{"formula": "tetragonal Mg2Sc2Pd3Pt9", "sg": "I4/mmm, no. 139", "xc": "DFT (PBEsol)", "average volume per atom [Å^3/atom]": 15.2}
{"formula": "tetragonal Sc4AlInSi4", "sg": "P4/m, no. 83", "case": "strained +6.75% in shear between [110] and [001]", "xc": "PET-MAD-S 1.6 (machine-learned potential)", "energy difference ΔE with respect to the unstrained lattice [meV/atom]": 17.43, "shearing stress (τ) [GPa]": 4.633}